Simulation summary

RPBE run on Ni2Cu2AlIn in P3m1, #156, superlattice period 1 + 1 (remark: doubtful: it includes the strain energy of another functional's geometry) finished: ΔE_f = 0.1 eV/atom
DFT-r2SCAN run on cubic AlLaO3 in Pm-3m finished: ΔE_f = -3.6 eV/atom [observed: AlLaO3 (perovskite, R-3c): formation enthalpy = -1801.6 kJ/mol, or -3.7345 eV/atom (298 K)]